## SrCd2N2 in P-3m1
RPA@r²SCAN results
formation enthalpy: -0.1 eV/atom

## pyrite-type SiN2, -2.4% isotropic strain within the (001) plane
MACE-MPA-0 (machine-learned potential) results
energy relative to the unstrained structure: 20.13 meV atom⁻¹
average in-plane stress (tensile positive): -19.94 GPa